gaseous AlH3(thf), name: trihydrido(tetrahydrofuran)aluminium | PBE0-D3(BJ)//ωB97X-D3(BJ) (remark: not checked against measurements; the ion is at best metastable) | anion VDE (anion is a weakly bound complex of fragments) 1.36 eV